| crystal | space group | case | functional | remark | result |
|---|---|---|---|---|---|
| IGZO (ZnInGaO₄) | R3m | phosphorus-on-zinc substitution, ordered approximant, net defect charge +3 e, 1×10²⁶ defects/m³, e-ph scattering omitted | HSE06 (partly with r²SCAN force constants) + T-matrix and Boltzmann transport | the same calculation in r2SCAN missed its lab check on dopants that give free carriers; the real, disordered material conducts heat much less well | ⟨τ_ph-def⁻¹⟩ at 1.5 THz (mass difference only) 0.13 ns⁻¹ |
| cubic diamond (carbon) | - | molybdenum substitutional, 1E20 defects/cm3 of charge +2, Mo relaxes away from the ideal site, phonon scattering by carriers not included | r²SCAN + T-matrix and Boltzmann transport | this method missed its lab check on dopants that give free carriers | ⟨τ_ph-def⁻¹⟩ at 4 THz (mass difference only) 3.3 ns⁻¹; ⟨τ_ph-def⁻¹⟩ at 6 THz (mass difference only) 40 ns⁻¹; ⟨τ_ph-def⁻¹⟩ at 8 THz (mass difference only) 610 ns⁻¹; ⟨τ_ph-def⁻¹⟩ at 12 THz (mass difference only) 140 ns⁻¹; ⟨τ_ph-def⁻¹⟩ at 16 THz (mass difference only) 65 ns⁻¹; ⟨τ_ph-def⁻¹⟩ at 24 THz (mass difference only) 76 ns⁻¹ |